formula	system	method	remark	highest occupied level of the slab (after the step, with any gaseous product gone, relative to vacuum) [eV]	lowest unoccupied level of the slab (after the step, with any gaseous product gone, relative to vacuum) [eV]	change in the cell's outward dipole (after the step, with any gaseous product gone, from the surface before the step) [e Å]
amorphous SiO2 with 4.1 OH per nm²	reaction O-H* + SiMe(NMe2)3 → O-SiMe(NMe2)2* + HNMe2 (first ligand exchange), 1.45 nm² cell	r2SCAN+rVV10	one patch of a glass that a learned potential made	-5.53	-1.48	0.35